Computed values

bixbyite In₂O₃, complex formed by Ga replacing In and Mo replacing In, charge +2, spin 1/2, on the In site with 6 O at a mean 2.19 Å and the In site with 6 O at a mean 2.19 Å, about C1 symmetry, nucleus: In with 6 O at 2.14 to 2.34 Å, 3.39 Å from the atom with the most spin; DD-PBE0 on HSE06 geometries; ¹¹⁵In nuclear quadrupole coupling constant 188 MHz; spin-up minus spin-down electron count in the atom's Voronoi cell 0.003 electrons